DFT results

Calculations on GaScO3 (R32) with r2SCAN yield a VRH shear modulus G of 90.10 GPa, a Hill Young's modulus E_H of 236.3 GPa, a C11 of 356.8 GPa, a C12 of 166.5 GPa and a C13 of 134.4 GPa.